Simulation summary

We ran PET-MAD-S 1.6 (machine-learned potential) on V$_{3}$Se (I$\bar{4}$2m, tetragonal) (under uniaxial strain of +4.5% in the [001] direction, other dimensions fixed) and found that its total energy per atom referenced to zero strain is 21.48 meV per atom and its uniaxial stress (+ tensile, − compressive) is 10.35 GPa.

When RbAuSe (Cmcm, orthorhombic) (-2% equibiaxial strain in (001)) is calculated with PET-OMAD-S+D3(BJ) (machine-learned potential), the total energy per atom referenced to zero strain is 3.560 meV per atom and the average in-plane stress (tensile positive) is -1.029 GPa.

When Pd5PtSn8 (P2/m) (+3.6% shear strain between [001] and [010]) is calculated with SevenNet-l3i5 (machine-learned potential), the total energy per atom referenced to zero strain is 1.793 meV per atom and the shear stress component is 0.734 GPa.

When indium bismuthide (P4/nmm, tetragonal) (+2.4% equibiaxial strain in (110), other strain components zero) is calculated with DFT (r2SCAN) (remark: doubtful), the total energy per atom referenced to zero strain is 7.056 meV per atom.

We ran MACE-MPA-0 (machine-learned potential) on MnO (R-3m) (-3.6% biaxial strain in the (0001) plane, other dimensions held) (remark: doubtful) and found that its total energy per atom referenced to zero strain is 38.63 meV per atom and its average in-plane stress (tensile positive) is -15.27 GPa.

We ran PET-MAD-S 1.6 (machine-learned potential) on Sc2TaC2 (C2/c) (-2% biaxial strain in the (001) plane) and found that its total energy per atom referenced to zero strain is 10.58 meV per atom and its average in-plane stress (tensile positive) is -5.859 GPa.

We ran MACE-MPA-0 (machine-learned potential) on magnesium aluminate spinel (Fd$\bar{3}$m, cubic) (-0.5% equibiaxial strain in (110)) and found that its total energy per atom referenced to zero strain is 0.589 meV per atom and its average in-plane stress (tensile positive) is -1.954 GPa.

We ran r2SCAN+D3(BJ) on SnPtO4 (Cmmm) (+1.5% biaxial strain in the (100) plane) and found that its total energy per atom referenced to zero strain is 9.342 meV per atom and its average in-plane stress (tensile positive) is 8.445 GPa.

When Cu$_{2}$SiSe$_{3}$ (Cc, monoclinic) (+2.25% equibiaxial strain in (010)) is calculated with MACE-MPA-0+D3(BJ) (machine-learned potential), the total energy per atom referenced to zero strain is 6.870 meV per atom and the average in-plane stress (tensile positive) is 2.389 GPa.

When Ta$_{4}$N$_{5}$ (I4/m, tetragonal) (under uniaxial strain of -4.5% in the [100] direction, other dimensions fixed) is calculated with CHGNet 0.3.0 (machine-learned potential), the total energy per atom referenced to zero strain is 20.57 meV per atom and the uniaxial stress (+ tensile, − compressive) is -14.25 GPa.

We ran DFT (r2SCAN) on B20 ruthenium monosilicide (uniaxially strained by +0.8% along [110]) and found that its total energy per atom referenced to zero strain is 0.780 meV per atom and its uniaxial stress (+ tensile, − compressive) is 2.350 GPa.

When ordered Rb$_{0.5}$K$_{0.5}$CO (Cmcm, orthorhombic) (uniaxially strained by -3% along [010]) is calculated with DFT (PBEsol), the total energy per atom referenced to zero strain is 4.896 meV per atom and the uniaxial stress (+ tensile, − compressive) is -3.004 GPa.

When magnesium metasilicate post-perovskite (Cmcm, orthorhombic) (uniaxially strained by +1.2% along [100]) is calculated with CHGNet 0.3.0 (machine-learned potential), the total energy per atom referenced to zero strain is 1.241 meV per atom and the uniaxial stress (+ tensile, − compressive) is 4.043 GPa.

We ran DFT (PBEsol) on ordered MgGa$_{0.5}$Al$_{1.5}$O$_{4}$ (R3m, rhombohedral) (-2.4% equibiaxial strain in (10$\bar{1}$0)) and found that its total energy per atom referenced to zero strain is 13.69 meV per atom and its average in-plane stress (tensile positive) is -9.387 GPa.

When ordered PbS$_{0.2}$Se$_{0.8}$ (C2/m, monoclinic) (+2% equibiaxial strain in (001)) is calculated with DFT (PBEsol), the total energy per atom referenced to zero strain is 6.757 meV per atom and the average in-plane stress (tensile positive) is 1.913 GPa.

When HfFeBC (P4/nmm, tetragonal) (+4.5% equibiaxial strain in (001), other strain components zero) is calculated with DFT (PBEsol) (remark: not the ground state), the total energy per atom referenced to zero strain is 70.30 meV per atom and the average in-plane stress (tensile positive) is 21.61 GPa.

We ran MACE-MPA-0+D3(BJ) (machine-learned potential) on stibnite antimony trisulfide (-0.75% equibiaxial strain in (100)) and found that its total energy per atom referenced to zero strain is 0.687 meV per atom and its average in-plane stress (tensile positive) is -0.625 GPa.

We ran r2SCAN+rVV10 on ordered Hf$_{0.5}$Zr$_{0.5}$Se$_{5}$ (Amm2, orthorhombic) (-1.2% equibiaxial strain in (001)) and found that its total energy per atom referenced to zero strain is 3.091 meV per atom and its average in-plane stress (tensile positive) is -1.613 GPa.

We ran MACE-MPA-0 (machine-learned potential) on LaZrPd$_{6}$ (P4/mmm, tetragonal) (under uniaxial strain of +1.5% in the [100] direction, other dimensions fixed) and found that its total energy per atom referenced to zero strain is 2.804 meV per atom and its uniaxial stress (+ tensile, − compressive) is 3.338 GPa.

When strontium molybdate(IV) (Imma, orthorhombic) (uniaxially strained by +1.5% along [001]) is calculated with DFT (PBEsol), the total energy per atom referenced to zero strain is 1.661 meV per atom and the uniaxial stress (+ tensile, − compressive) is 2.853 GPa.

When silicon monotelluride (C2, monoclinic) (uniaxially strained by +0.5% along [100]) is calculated with r2SCAN+D3(BJ), the total energy per atom referenced to zero strain is 0.055 meV per atom and the uniaxial stress (+ tensile, − compressive) is 0.112 GPa.

We ran DFT (PBEsol) on Sr2Pt4AgSb3 (P-4m2) (-4.5% uniaxial strain along [001], other dimensions held) and found that its total energy per atom referenced to zero strain is 23.41 meV per atom and its uniaxial stress (+ tensile, − compressive) is -7.648 GPa.

When Ag$_{6}$SeO$_{6}$ (R$\bar{3}$, rhombohedral) (+2% equibiaxial strain in (11$\bar{2}$0)) is calculated with PET-OMat-S (machine-learned potential), the total energy per atom referenced to zero strain is 2.127 meV per atom and the average in-plane stress (tensile positive) is 1.177 GPa.

When Sr$_{2}$Pd$_{3}$CuBi$_{4}$ (P$\bar{4}$m2, tetragonal) (under uniaxial strain of -2.4% in the [100] direction, other dimensions fixed) is calculated with MACE-MPA-0 (machine-learned potential), the total energy per atom referenced to zero strain is 3.562 meV per atom and the uniaxial stress (+ tensile, − compressive) is -1.872 GPa.

We ran DFT (r2SCAN) on ordered Ga$_{0.5}$Al$_{0.5}$P$_{0.5}$Sb$_{0.5}$ (P3m1, trigonal) (shear strain of +3.38% between the [0001] and [11$\bar{2}$0] directions) and found that its total energy per atom referenced to zero strain is 2.760 meV per atom and its shear stress component is 1.060 GPa.

We ran PET-OMat-S (machine-learned potential) on a sheet of OsReO6 (+0.8% biaxial strain in its plane) and found that its total energy per atom referenced to zero strain is 2.179 meV per atom and its average in-plane stress σ$_{2D}$ (+ tensile, − compressive) is 2.393 N/m.

We ran DFT (r2SCAN) on Pb$_{3}$CdSSe$_{3}$ (P4mm, tetragonal) (-1% equibiaxial strain in (001)) and found that its total energy per atom referenced to zero strain is 2.682 meV per atom and its average in-plane stress (tensile positive) is -1.395 GPa.

When MgZn$_{6}$Te$_{7}$ (R3m, rhombohedral) (+0.75% equibiaxial strain in (11$\bar{2}$0)) is calculated with PET-OMat-S (machine-learned potential), the total energy per atom referenced to zero strain is 0.776 meV per atom and the average in-plane stress (tensile positive) is 0.551 GPa.

We ran PET-MAD-S 1.6 (machine-learned potential) on OII-hafnium oxide (under uniaxial strain of +2% in the [010] direction, other dimensions fixed) and found that its total energy per atom referenced to zero strain is 4.532 meV per atom and its uniaxial stress (+ tensile, − compressive) is 7.047 GPa.

We ran PET-OMat-S (machine-learned potential) on magnesium acetylide (P4$_{2}$/mnm, tetragonal) (+3% equibiaxial strain in (100)) and found that its total energy per atom referenced to zero strain is 4.114 meV per atom and its average in-plane stress (tensile positive) is 1.615 GPa.

When InN (P42/mnm) (-1.5% biaxial strain in the (001) plane) is calculated with DFT (PBEsol), the total energy per atom referenced to zero strain is 3.991 meV per atom and the average in-plane stress (tensile positive) is -2.394 GPa.

We ran DFT-LDA on cubic boron nitride (+2% equibiaxial strain in (111), other strain components zero) and found that its total energy per atom referenced to zero strain is 15.34 meV per atom and its average in-plane stress (tensile positive) is 20.24 GPa.